Computed values

orthorhombic Ba2MgBiSb (space group Cmc21), substitutional chromium on the magnesium site / r²SCAN+rVV10 with HSE06 band edges / zero-phonon transition energy for electron capture by the q = 0 defect: 0.66 eV / reorganisation energy λ for electron capture by a centre of charge 0: 0.18 eV / ⟨ħω⟩ (e⁻ capture, initial q = 0): 13 meV / lower bound on the HR factor for electron capture at charge 0: 13.6 / classical ΔEb for nonradiative electron capture at charge 0: 0.31 eV / emission peak energy for radiative electron capture in charge state 0: 0.47 eV
Zn2Te3O8 (space group C2/c), N on O's site, site 8f at 0.24 0.52 0.46 / r²SCAN with HSE06 band edges / zero-phonon transition energy for electron capture by the q = 0 defect: 3.43 eV / reorganisation energy λ for electron capture by a centre of charge 0: 0.87 eV / ⟨ħω⟩ (e⁻ capture, initial q = 0): 55 meV / lower bound on the HR factor for electron capture at charge 0: 15.9 / classical ΔEb for nonradiative electron capture at charge 0: 1.88 eV / emission peak energy for radiative electron capture in charge state 0: 2.56 eV
trigonal ordered Rb0.5Na0.5ZnP (space group P-3m1), phosphorus vacancy / r²SCAN with HSE06 band edges (remark: further charges may be stable) / zero-phonon line for hole capture in charge state -1: 1.12 eV / lattice relaxation energy for hole capture by the -1 charge state: 0.29 eV / PL peak position for radiative hole capture by the -1 charge state: 0.83 eV / PL FWHM (300 K, hole capture, initial charge -1): 0.29 eV
orthorhombic CaTi2O5 (space group Pbam), substitutional lithium on the calcium site / r²SCAN with HSE06 band edges (remark: further charges may be stable) / zero-phonon transition energy for electron capture by the q = 0 defect: 3.20 eV / reorganisation energy λ for electron capture by a centre of charge 0: 1.58 eV / ⟨ħω⟩ (e⁻ capture, initial q = 0): 64 meV / lower bound on the HR factor for electron capture at charge 0: 24.8 / classical ΔEb for nonradiative electron capture at charge 0: 0.41 eV / emission peak energy for radiative electron capture in charge state 0: 1.62 eV